DFT results

Measurements on CuGaSe2 (I-42d) find a band gap of 1.6 eV. With r2SCAN0, we obtain for chalcopyrite CGSe a computed electronic band gap of 2.23 eV.

With HSE06 hybrid DFT, we obtain for PtPdNi2Si2 [P4mm] (+1.6% uniaxial strain along [001]) a computed electronic band gap of 0.00 eV.

With DD-r2SCANH, we obtain for monoclinic Ba2CaO3 [C2/c] ([001]–[010] shear strain: +1.2%) a computed electronic band gap of 5.69 eV.

Experiment gives unstrained BP (adamantine, F-43m) a band gap of 2.0 eV (300 K). With r2SCAN meta-GGA, we obtain for c-boron monophosphide ([110]–[001] shear strain: +4.5%) a computed electronic band gap of 1.11 eV.